{"compound": "monoclinic PtPdSe2S2", "space_group": "P2_1/c, No. 14", "system": "(001) face, 5.6 Å film", "method": "PBEsol", "electron affinity (EA) [eV]": 4.53}
{"compound": "tetragonal ordered Sn0.5Si0.5C", "space_group": "I-42d, No. 122", "system": "(110) face, 10.1 Å film", "method": "PBE", "electron affinity (EA) [eV]": 4.58}
{"compound": "Al2SeS", "space_group": "P63mc", "system": "sheet, 1 layer", "method": "PBEsol+D3(BJ)", "remark": "doubtful", "electron affinity (EA) [eV]": 4.11}
{"compound": "HfTiO4", "space_group": "I-4m2", "system": "(100) surface, 5.8 Å film", "method": "PBE+U", "remark": "doubtful: the cells may differ in a second way, such as a distortion that only some of them made, so their differences needn't come from the stated change", "electron affinity (EA) [eV]": 3.68}
{"compound": "rhombohedral GaP", "space_group": "R-3m, No. 166", "system": "(0001) face, 6.3 Å film", "observed": "GaP (cubic, F-43m): electron affinity 4 eV", "method": "HSE06@PBE", "electron affinity (EA) [eV]": 2.74}
{"compound": "orthorhombic Na2CdCl4", "space_group": "Pbam, No. 55", "system": "(010) face, 5.9 Å film", "method": "BLYP", "electron affinity (EA) [eV]": 3.18}
{"compound": "Janus SnSSe", "space_group": "P3m1, No. 156", "system": "2D sheet, 3 layers", "method": "r2SCAN+D3(BJ)", "remark": "doubtful", "electron affinity (EA) [eV]": 5.05}
{"compound": "Cu2InAlO4", "space_group": "P-3m1", "system": "(11-20) surface, 4.6 Å film", "method": "PBE+D3", "electron affinity (EA) [eV]": 4.15}
{"compound": "wurtzite HgS", "system": "(10-10) face, 3.6 Å film", "method": "r²SCAN", "electron affinity (EA) [eV]": 4.42}
{"compound": "rock-salt LiCl", "system": "(110) face, 9.1 Å film", "method": "RPBE", "electron affinity (EA) [eV]": 1.59}
{"compound": "monoclinic Sc2TiSiO7", "space_group": "Cm, No. 8", "system": "(010) face, 13.1 Å film", "method": "PBEsol", "electron affinity (EA) [eV]": 2.47}
{"compound": "orthorhombic PbBr2", "space_group": "Cmce, No. 64", "system": "2D sheet, 2 layers", "method": "r2SCAN+rVV10", "electron affinity (EA) [eV]": 4.15}